Calculated properties

r2SCAN run on CsCl-type NiSi finished: formation energy = -0.24 eV/atom; vs measured: NiSi (Pnma): formation enthalpy = -0.444 eV/atom (298 K)
r2SCAN run on BaP3 [#12] finished: formation energy = -0.83 eV/atom
r2SCAN run on Mn2Se3 [#12] finished: formation energy = -0.78 eV/atom
r2SCAN run on LiMg6GaO8 [P4/mmm] finished: formation energy = -2.74 eV/atom
r2SCAN run on Ag8Pt [#139] finished: formation energy = -0.01 eV/atom
r2SCAN run on Be3SrO4 [#190] finished: formation energy = -2.99 eV/atom
r2SCAN run on ZnTi2Si4 [#63] finished: formation energy = -0.43 eV/atom
r2SCAN run on AlSbO4 [#12] finished: formation energy = -2.19 eV/atom
r2SCAN run on hexagonal Mg2Ni [P6222] finished: formation energy = -0.12 eV/atom; vs measured: formation enthalpy = -51.9 kJ/mol
r2SCAN run on InTi2N MAX phase finished: formation energy = -1.22 eV/atom
optB86b-vdW run on Ca2As [#166] finished: formation energy = -0.88 eV/atom
r²SCAN+rVV10 run on CuPt-ordered InSb0.5As0.5 [#160] finished: formation energy = -0.25 eV/atom
r2SCAN run on GaHo2Si [#11] finished: formation energy = -0.85 eV/atom
r2SCAN run on Zr3Hf2N4 [#164] finished: formation energy = -1.75 eV/atom
r2SCAN run on Hf3BN2 [#63] finished: formation energy = -1.53 eV/atom
r²SCAN+rVV10 run on PbAg3Se4 [#121] finished: formation energy = -0.11 eV/atom